Calculated properties

We ran r²SCAN+rVV10 on a neutral Zn atom on Ga's site in adsorbate-free GaAs(110) (1.35 nm² surface cell) (remark: this method missed its lab check) and found that its segregation energy from the sixth atomic layer to the top atomic layer (negative if favourable) is -0.11 eV, its segregation energy from the sixth atomic layer to the second atomic layer (negative if favourable) is 0.01 eV, its segregation energy from the sixth atomic layer to the third atomic layer (negative if favourable) is -0.02 eV and its segregation energy from the sixth atomic layer to the fourth atomic layer (negative if favourable) is -0.01 eV.